With DFT-r2SCAN, we obtain for CaZnPb [#186] a volume of 24.8 Å³ per atom.